## Mn₃Fe₂Ge₃ in P6₃/mcm, Os_Fe, 1 of 8 replaced
DFT-LDA results
DOS near E_F (about ±0.4 eV): 0.817 states/eV per atom
spin polarization around the Fermi energy: -49.77 %
total spin magnetic moment of the cell: 48.85 μ_B
largest atomic spin magnetic moment: 3.138 μ_B

## LiAuH₂ in R-3m, (10-10)-oriented surface, 9.1 Å slab
HSE06 hybrid DFT results
computed E_g^dir: 0.956 eV

## L12 Ni₃Ge in Pm-3m, Sn_Ge, 1 of 8 replaced
HSE06 hybrid DFT results
DOS near E_F (about ±0.4 eV): 0.455 states/eV per atom

## B35 iron monogermanide, Al_Fe, 1 of 18 replaced
DFT (PBEsol) results
cell length a: 4.919 Å
c-axis length: 3.980 Å
average distance from the dopant site to its 10 nearest neighbors: 2.491 Å
change in cell volume per atom: 1.118 %